Q: What does LDA give for NiWP2 (No. 194)?
A: The density of states within about 0.2 eV of the Fermi level is 0.279 states/eV per atom.

Task: estimate the PBEsol result for a Hf-on-Ta substitution (next to 4 Nb and 4 Ta) in ordered Ta0.6Nb0.4 (No. 139) (1 out of 15).
Answer: density of states within about 0.4 eV of the Fermi level 1.374 states/eV per atom